Calculated properties

| Crystal | Symmetry | Functional | Remark | Result |
|---|---|---|---|---|
| AgCuSO₄ | I4̄ | r2SCAN shifted to the HSE06 gap | - | n(0) 1.80; ε∞ 3.24; index of refraction n for 589 nm light 1.84; long-wavelength refractive-index anisotropy 0.056; Δn(589 nm) 0.060; lowest photon energy with direct absorption coefficient α_dir ≥ 1 μm⁻¹ 3.19 eV |
| C₆H₄BrNO₂ | P2₁/c | r2SCAN+rVV10 | - | ΔE_hull 286 meV per atom; cohesive energy 5.09 eV per atom; volumetric mass density 2.19 g/cm³ |
| Ti6IrSb | Pm-3 | r²SCAN | metallic, and in good metals electrons carry most of the heat | K/μ 2.99; longitudinal speed of sound 5.26 km/s; shear sound velocity 2.53 km/s; vm 2.84 km/s; ΘD 332 K; κL,min 0.88 W/(m K) |
| Ba2AlH7 | C2/c | r²SCAN | - | effective mass mn* for electrons 11° away from [101] 0.83 m₀; effective mass mn* for electrons 19° away from [101̄] 2.0 m₀; electron effective mass along the b axis 2.9 m₀ |